1. WP4 (C2/c), (001) surface, 5.4 Å film: HSE06 density of states within about 0.2 eV of the Fermi level 0.365 states/eV per atom
2. CaCl2-type platinum(IV) oxide (110) surface, t_film = 15.9 Å: SevenNet-l3i5 (machine-learned potential) surface energy 1.03 J/m2